When the reaction Si-O + HCl → Si-Cl + H-O of one molecule with one Si-O bond in a-Al2SiO5 (post-reaction structure for one representative 1.59 Å bond, target Si linked to 4 O, leaving-group O linked to 1 Si and 1 Al at 143° to that bond) is calculated with r2SCAN+rVV10 (remark: a learned potential made the glass; the molecule splits at another bond first), the distance from the attacked Si to the leaving O is 2.80 Å, the distance from the attacked Si to the molecule's Cl is 2.00 Å, the distance from the molecule's Cl to the transferred H is 3.62 Å and the distance from the leaving O to the transferred H is 0.97 Å.
When the reaction Si-O + CH3OH → Si-OCH3 + H-O of one molecule with one Si-O bond in OSG (SiCOH) with one methyl group per three Si atoms (modeled as Si30C10O55H30) (pre-reaction complex at one 1.62 Å bond chosen for a low-energy transition state, attacked Si bonded to 4 O, leaving O bonded to 2 Si, Si–O–Si angle 122°) is calculated with r2SCAN+rVV10 (remark: the glass is a bond-switching model), the distance from the attacked Si to the leaving O is 1.62 Å, the distance from the attacked Si to the molecule's O is 5.58 Å, the distance from the molecule's O to the transferred H is 0.97 Å and the distance from the leaving O to the transferred H is 5.22 Å.
When the reaction Si-O + H2 → Si-H + H-O of one molecule with one Si-O bond in a-Si4O5N2 (at one 1.65 Å bond picked for a low transition state and for a low product, with the attacked Si bonded to 2 O and 2 N, and the leaving O to 2 Si at an angle of 91° to the bond, with the molecule beside it, before it reacts) is calculated with r2SCAN+rVV10 (remark: a learned potential made the glass), the distance from the attacked Si to the leaving O is 1.66 Å, the distance from the attacked Si to the molecule's attacking H is 2.23 Å, the distance from the molecule's attacking H to the transferred H is 0.74 Å and the distance from the leaving O to the transferred H is 2.37 Å.
We ran r2SCAN+rVV10 on the reaction Si-O + H2 → Si-H + H-O of one molecule with one Si-O bond in non-crystalline SiO2 of normal mass density from a bond-switching simulation (once the molecule has reacted with one 1.64 Å bond between the attacked Si (bonded to 4 O) and the leaving O (bonded to 2 Si, bond angle 129°), selected for its low transition state) (remark: the glass is a bond-switching model) and found that its distance from the attacked Si to the leaving O is 3.05 Å, its distance from the attacked Si to the molecule's attacking H is 1.46 Å, its distance from the molecule's attacking H to the transferred H is 2.98 Å and its distance from the leaving O to the transferred H is 0.97 Å.
When the reaction Si-O + H2 → Si-H + H-O of one molecule with one Si-O bond in BSG (Si30B8O72, B:Si = 4:15) (product of attack on a representative 1.63 Å Si–O bond, attacked Si initially coordinated by 4 O, leaving O by 2 Si at 124° to that bond) is calculated with r2SCAN+rVV10 (remark: the glass is a bond-switching model), the distance from the attacked Si to the leaving O is 3.57 Å, the distance from the attacked Si to the molecule's attacking H is 1.46 Å, the distance from the molecule's attacking H to the transferred H is 2.99 Å and the distance from the leaving O to the transferred H is 0.96 Å.
We ran r2SCAN+rVV10 on the reaction Si-O + NH3 → Si-NH2 + H-O of one molecule with one Si-O bond in a-La2Si2O7 (one 1.62 Å bond selected for a low-lying TS, attacked Si [4 O], leaving O [1 Si, 2 La], angles 85°, 125° to the bond, product) (remark: a learned potential made the glass; other bonds change too) and found that its distance from the attacked Si to the leaving O is 3.12 Å, its distance from the attacked Si to the molecule's N is 1.72 Å, its distance from the molecule's N to the transferred H is 3.15 Å and its distance from the leaving O to the transferred H is 0.97 Å.